* (101)-oriented alpha-cristobalite SiO2 with 4.9 Q3 Si-OH surface sites per nm², band of the wag of SiH2 bonded to two O (mixed with the Si-O stretch of OH bonded to Si; one mode per cell) at the reacting site after the step O-SiH3* + H2O → O-SiH2(OH)* + H2 (earlier: SiH3(NiPr2) binds at O-H and loses NiPr2 as HNiPr2), cell area 1.6 nm²: rev-vdW-DF2 (remark: such values missed their lab check in r2SCAN+rVV10; the product may have lower forms) wave number (harmonic) 900 1/cm
* OSG network (SiCOH) of composition Si27C18O45H54 with 1.5 silicon atoms per CH3 group, reaction Si-O + HF → Si-F + H-O of one molecule with one Si-O bond, at a typical Si–O–Si linkage of 148°, breaking bond 1.63 Å, target Si bonded to 3 O and 1 C, leaving O to 2 Si: rev-vdW-DF2 on r2SCAN+rVV10 geometries (remark: barely checked against measurements; the glass is a bond-switching model; probably about 0.2 eV too low, to judge by coupled cluster on molecules; the highest of 2 saddles) relative TS energy ΔE_TS (w.r.t. the gas-phase reactant and guest-free glass) 0.98 eV, ΔE‡ relative to the molecule's lowest minimum beside the bond 0.59 eV